Computed values

Within r2SCAN meta-GGA, SrBa3B8S16 (P422, #89) is found to have a volume of 21.1 Å³ per atom. AlAgCs2F6 (R-3m, #166) was studied in r²SCAN+rVV10, where its volume equals 16.9 Å³ per atom.